Computed values

Ca-substituted perovskite SrTiO$_{3}$ (4 Ca on Sr sites per 8 formula units) (model: one quasi-random cell, film orientation: (111), biaxial strain: +2%, space group: P1) was studied in r2SCAN+rVV10 (remark: not checked against measurements), where its mean in-plane stress (positive if tensile) equals 6.5 GPa.